First-principles data

Within r²SCAN on r²SCAN+rVV10 geometries, a Cl atom (bonded to 3 Mo of the surface; one of 4 alike) of reacted WCl6 (split into Cl2W (on Mo) and 4 × Cl (on Mo)) on Mo(110) (clean surface) (coverage 0.89 per nm²) (remark: other products may be lower) is found to have a Q<sub>Bader</sub> of Cl (ground state) of -0.63 e, a final-state Bader charge of Cl, including the core-hole charge of -0.10 e, a ΔN<sub>Bader</sub> of the adsorbate (core-hole state minus ground state, overestimates charge transfer) of 0.56 and a full span of initial-state Cl 2p3/2 XPS shifts within the set of like atoms (highest − lowest) of 0.15 eV.
Within r²SCAN ΔSCF on r²SCAN+rVV10 geometries, a surface Al atom (bonded to 6 Al, and to F of the adsorbate; 0.4 Å above the adsorbate-free surface's top heavy atom; one of 2 alike) beside reacted F2 (split into 2 × F (on Al)) on Al(111) (clean surface) (coverage 0.91 per nm²) (remark: its lab check passed, but had no case like this; other products may be lower) is found to have an Al 2p3/2 binding energy (referenced to the Fermi level, calibrated to one measured line) of 72.91 eV, a XPS chemical shift of Al 2p3/2 from the substrate component of 0.26 eV, an Al 2p3/2 core-level shift excluding final-state screening, relative to the same line of the substrate of -0.01 eV and a final-state contribution to the Al 2p3/2 core-level shift relative to the substrate peak of 0.27 eV.
An O atom (neighbours Ga at 1.92 Å (which has 4 O), In at 2.24 Å (5 O), In at 2.24 Å (6 O), In at 2.27 Å (6 O); 1.68 Å from the defect) at an O vacancy with one H 3.7 Å away (charge +1; as H on metal; the missing O was bonded to 3 In and 2 Zn; the metals nearest to the vacant site are Zn at 2.2 Å, In at 2.2 Å, In at 2.3 Å, In at 2.5 Å and Zn at 2.5 Å) in amorphous In-Ga-Zn oxide (In:Ga:Zn = 2:1:3) was studied in LAK ΔSCF on r²SCAN geometries (remark: not checked against measurements; a learned potential made the glass; without the cell's charged background, about 0.2 eV higher per unit of positive charge), where its O 1s core-level binding energy shift relative to the O average in the defect-free film equals 0.14 eV.
Within HSE06, a Si dangling bond with three O back-bonds and added CH<sub>3</sub> near the SiO<sub>2</sub> interface on the polar faces of 4H-SiC (4.6 Å into the amorphous SiO2 from interface 1, the Si face, (0001), of 4H-SiC against SiO2) (remark: one site in one model) is found to have a total spin magnetisation in charge state 0 of 0.00 Bohr magnetons.